Simulation summary

Formula; Case; Method; Remark; Co 2p3/2 core-level binding energy (CLBE, Fermi-level reference, aligned to one measured peak) [eV]
bare CoSi₂(111) slab whose topmost trilayer is Si–Co–Si; "surface Co atom (bonded to 7 Si, and to Cl of the adsorbate; 0.5 Å below the adsorbate-free surface's top heavy atom) beside reacted SiMeCl3 (split into CH3Cl2Si (on Co and Si) and Cl (on Co and Si)), coverage 0.91 per nm²"; RPBE ΔSCF on r2SCAN+rVV10 geometries; "its lab check passed, but had no case like this; its calibration, in a metal, may not carry over; other products may be lower"; 778.34
clean Co(0001); "surface Co atom (bonded to 9 Co, and to B of the adsorbate; 0.1 Å above the adsorbate-free surface's top heavy atom; one of 2 alike) beside reacted B2H6 (split into B2H5 (on Co) and H (on Co)), coverage 1.19 per nm²"; RPBE ΔSCF on r2SCAN+rVV10 geometries; "its lab check passed, but had no case like this; its calibration, in a metal, may not carry over; other products may be lower; about the mean of a spin-split line"; 778.11